{"formula": "amorphous InGaZnO4 (cooled at 270 K/ps)", "case": "O atom (bonded to 1 In, 1 Ga and 1 Zn at 1.82 to 2.21 Å), defect-free, quenched sample 6", "xc": "r2SCAN with semicore states", "remark": "such values missed their lab check; a learned potential made the glass", "¹⁷O C_Q [MHz]": 5.51}
{"formula": "alpha-quartz SiO2", "sg": "No. 154", "case": "Zr–H defect pair (Zr(Si)–H(i)), charge +1", "xc": "r²SCAN", "net atomic charge from Bader analysis for one Si atom 4.1 Å from the center of the defect [e]": 3.22, "net atomic charge from Bader analysis for one Si atom 4.3 Å from the center of the defect [e]": 3.23}
{"formula": "cyclo[C(C)CHCHC(CC)CHCH](ads) → CHCHC(CC)CHCHCC(ads) on Ru(0001)", "xc": "rev-vdW-DF2", "breaking C–C bond length in the transition state [Å]": 2.03, "imaginary frequency of the transition state (magnitude, rigid slab) [cm⁻¹]": 445, "net Bader charge of the adsorbate at the transition state [e]": -1.66, "ZPE correction to the forward barrier [eV]": -0.12}